According to r2SCAN+rVV10, tetragonal HfH2(101)/hexagonal ZnO(11-20) has a shortest distance across the interface of 1.97 Å and an interface dipole Δ of -0.857 eV. At the r2SCAN+rVV10 level, cubic antiperovskite Na3OCl(100)/tetragonal SnO2(100), lattice match 3 shows a work per unit area to separate the interface into two free surfaces of 1.49 J/m², a shortest distance across the interface of 1.98 Å and an interface dipole Δ of -3.05 eV. According to r2SCAN+rVV10, D03-ordered Fe3Al(110)/face-centered cubic Au(110) has a work per unit area to separate the interface into two free surfaces of 3.35 J/m², a shortest distance across the interface of 2.62 Å and a work function difference (Fe3Al minus Au) of -0.245 eV. At the r2SCAN+rVV10 level, trigonal Zr5Te6(11-20)/cubic AuZn(100) shows a work per unit area to separate the interface into two free surfaces of 1.95 J/m², a shortest distance across the interface of 2.71 Å and a work function difference (Zr5Te6 minus AuZn) of -1.23 eV. At the r2SCAN+rVV10 level, face-centered cubic Al(100)/rhombohedral MoB2(10-14) shows a work per unit area to separate the interface into two free surfaces of 2.69 J/m², a shortest distance across the interface of 2.25 Å and a work function difference (Al minus MoB2) of -0.575 eV. At the r2SCAN+rVV10 level, Bi2Te2Se/GaSe bilayer shows an E_b of 12.6 meV Å⁻², a separation between the two sheets of 3.75 Å and an interface dipole Δ of 0.0386 eV. At the r2SCAN+rVV10 with HSE06 band edges level, GeI2/PbFI bilayer (remark: this method failed a lab check: barrier for holes) shows a valence band step from GeI2 to PbFI of -0.673 eV. According to a dielectric-dependent hybrid + SOC, the BiScO3/Ba0.5Pb0.5Zr0.5Sn0.5O3 heterojunction grown on Ba0.5Pb0.5Zr0.5Sn0.5O3(001) has a valence band step from Ba0.5Pb0.5Zr0.5Sn0.5O3 to BiScO3 of 0.416 eV, a calculated bandgap of BiScO3 of 3.42 eV and a calculated bandgap of Ba0.5Pb0.5Zr0.5Sn0.5O3 of 4.59 eV. At the r2SCAN+rVV10 level, Ag(001) on LaOBr(001) (matlockite structure) (remark: this method failed a lab check: a work of adhesion's change between two substrates) shows a reversible work per unit area to separate the interface into two free surfaces of 0.400 J/m², a work of adhesion (limited to the metal's work of cohesion) of 0.400 J/m² and a θ_c of 134 degrees. At the r2SCAN+rVV10 level, Fm-3m HoS(100) on P42/mnm TaO2(110) shows a shortest distance across the interface of 2.14 Å and a work function difference (HoS minus TaO2) of -1.11 eV. At the r2SCAN+rVV10 level, P6/mmm VB2(10-12) on P6/mmm TiB2(10-12), fit 4 shows a work per unit area to separate the interface into two free surfaces of 7.65 J/m², a shortest distance across the interface of 1.75 Å and a work function difference (VB2 minus TiB2) of 1.63 eV. According to r2SCAN+rVV10 with HSE06 band edges, monoclinic Ga2O3(100) grown on trigonal Si3N4(10-10) has a valence band step from Si3N4 to Ga2O3 of -1.27 eV and a conduction band step from Si3N4 to Ga2O3 of -3.25 eV. According to r2SCAN+rVV10 with HSE06 band edges, cubic NaF(100) grown on HfO2(010) [Pbca] has a valence band step from HfO2 to NaF of -2.53 eV and a conduction band step from HfO2 to NaF of 0.297 eV. At the r2SCAN+rVV10 with HSE06 band edges level, tetragonal AlInP2(100) [zincblende (110)] grown on hexagonal BN(0001) shows a valence band step from BN to AlInP2 of 1.22 eV and a conduction band step from BN to AlInP2 of -2.11 eV. According to r2SCAN+rVV10, Fm-3m InTe(100) on Fd-3m PrMg2(111), fit 3 has a work per unit area to separate the interface into two free surfaces of 1.86 J/m², a shortest distance across the interface of 2.81 Å and a work function difference (InTe minus PrMg2) of 1.24 eV. At the r2SCAN+rVV10 level, hexagonal Mg(0001)/hexagonal Ta4AlC3(0001) shows a work per unit area to separate the interface into two free surfaces of 3.23 J/m², a shortest distance across the interface of 3.04 Å and a work function difference (Mg minus Ta4AlC3) of -1.06 eV.